Simulation summary

Q: What does rev-vdW-DF2 give for a neutral vacancy on the Hf sublattice (next to 6 S) in Hf2ZrS3Se3 (space group P3m1) (relative to the pure elements, supercell of 36 atoms)?
A: The defect formation energy is 8.64 eV.